Computed values

compound & symmetry & case & method & result \\
\hline
In$_{3}$GaAs$_{2}$Sb$_{2}$ & Pm & - & r2SCAN+D3(BJ) & density of states within about 0.4 eV of the Fermi energy 0.374 states/eV per atom \\
iron & I4/mmm & neutral H interstitial, 32-atom cell, chemical potentials of the pure elements & DFT (PBE) & ΔE$_{f}$ 0.19 eV \\